First-principles data

| formula | symmetry | case | theory | remark | ionization potential [eV] |
|---|---|---|---|---|---|
| bandylite (Cu[B(OH)4]Cl) | - | (102) slab, terminated by Cl (out of Cu2O2H2Cl2), with H (out of OH), O (out of BO), half a layer of H, half a layer of H, O, B (out of BO), O (out of OH), Cu2O2H2Cl (out of Cu2O2H2Cl2) and OH beneath, from the bulk band edges | r2SCAN | - | 7.45 |
| YCu2O4 | #88 | (211) slab, Cu-terminated, with O beneath, from the bulk band edges | r2SCAN | - | 5.20 |
| BaCdSbF | #129 | (101) slab, Sb-terminated, with CdF beneath, from the bulk band edges | HSE06 | - | 4.40 |
| InTa3O9 | #11 | (001) slab, terminated by 2 O, with In beneath, from the bulk band edges | HSE06 | - | 8.35 |
| Ba4Bi2O | #107 | (103) slab, Bi-terminated, with 2 Ba beneath, from the bulk band edges | HSE06 | - | 4.32 |
| Ca3Zr2O7 | #63 | (110) slab, Ca-terminated, with ZrO4 beneath, from the bulk band edges | r2SCAN | - | 4.62 |
| AgAlTeS | #9 | (110) slab, Ag-terminated, with Te beneath, from the bulk band edges | r²SCAN+rVV10 | - | 5.55 |
| Ge3N4 | #220 | (100) slab, terminated by half a layer of N, with 2 Ge beneath, from the bulk band edges | HSE06 | - | 7.07 |
| LaAgW2O8 | C2/m | (110) surface, ending in O over O and LaAgO2, from the bulk band edges | HSE06 | - | 7.28 |
| β-Ga2O3 | - | (100) slab, O-terminated, with GaO beneath, from the bulk band edges | HSE06 | - | 8.07 |
| CaFeGaO4 | #63 | (110) slab, terminated by half a layer of Ca, with 2 O beneath, from the bulk band edges | r²SCAN+U | - | 4.21 |
| Bi3GaS6 | #36 | (010) slab, terminated by 2 S, with S and 3 Bi beneath, from the bulk band edges | HSE06 | - | 6.66 |
| Ag2AlBSe4 | #82 | (101) slab, Se-terminated, with B beneath, from the bulk band edges | HSE06 | - | 6.28 |
| orthorhombic SrCuO2 | - | (111) slab, O-terminated, with Cu beneath, from the bulk band edges | r2SCAN | - | 4.06 |
| Sr3NF3 | #221 | (110) slab, terminated by half a layer of Sr2F2, with SrNF beneath, from the bulk band edges | HSE06 | The ionisation energy lies outside the usual range, so it may be wrong | 1.76 |
| BeZnSi2As4 | #82 | (001) slab, terminated by half a layer of As, with BeSi beneath, from the bulk band edges | HSE06 | - | 5.84 |
| Zn4P6ON12 | I-43m | (100) surface, ending in half a plane of P over 2 Zn, from the bulk band edges | HSE06 | - | 7.32 |
| CuC2N3 | #63 | (110) slab, N-terminated, with 2 C beneath, from the bulk band edges | HSE06 | - | 6.56 |
| Ba(OH)Br | Pnma | (101) surface, ending in Br over H, from the bulk band edges | r2SCAN | - | 6.34 |
| Cu2CdSiSe3S | #8 | (11-2) slab, Cu-terminated, with S beneath, from the bulk band edges | r2SCAN | - | 5.17 |
| ordered Ga0.5Al0.5P | #122 | (110) slab, GaAlP2-terminated, with GaAlP2 beneath, from the bulk band edges | r2SCAN | - | 5.74 |
| tetragonal spinel LiZnNbO4 | P4322 | (110) surface, ending in half a plane of Zn over Li2O2, from the bulk band edges | r2SCAN | - | 6.75 |
| RhSbO4 | #109 | (100) slab, O-terminated, with RhSbO2 beneath, from the bulk band edges | HSE06 | - | 7.57 |
| luzonite-type In0.25Ga0.75P | #215 | (210) slab, P-terminated, with InGa beneath, from the bulk band edges | HSE06 | - | 5.17 |